Computed values

trigonal Cd₃Hg₃SSe₅ in P3m1, trigonal
functional: HSE06
calculated minimum direct energy gap: 0.560 eV

tetragonal Ag₅ScAs in P4/mmm, tetragonal
functional: HSE06
single-crystal elastic constant C33: 97.97 GPa
single-crystal elastic constant C44: 21.83 GPa
Poisson's ratio (Voigt–Reuss–Hill average): 0.383
polycrystalline longitudinal sound velocity: 3.616 km s⁻¹
transverse acoustic velocity vT in polycrystalline form: 1.576 km s⁻¹
ΘD (elastic): 196.3 K